Calculated properties

ZrSi2 [Cmcm], P migration by the interstitial mechanism, at rest P takes a site of Si and pushes that atom out
functional: PBEsol on rescaled r2SCAN geometries
remark: not checked against measurements; a lower path may have been missed
diffusion barrier along [100] without ZPE correction: 1.01 eV
ZPE-corrected migration barrier in the [100] direction (ZPE from r2SCAN): 1.00 eV